Y2Cu2O2SeS (P4mm) by r2SCAN => r²SCAN bandgap excluding SOC 1.86 eV